Simulation summary

We ran r²SCAN+rVV10+SOC on Ti6TaAl5 [Cmmm] and found that its ΔE_f is -0.4 eV per atom.
When Ag₂HgSnS₃Se [Pm, No. 6] is calculated with LDA (remark: doubtful: it includes the strain energy of another functional's geometry), the ΔE_f is -0.2 eV per atom.
When Ba5Bi2O2 [P4/mmm] is calculated with PBEsol, the ΔE_f is -1.7 eV per atom.
When Hf₂CuCo₃ [P6₃/mmc, No. 194] is calculated with PBEsol, the ΔE_f is -0.3 eV per atom.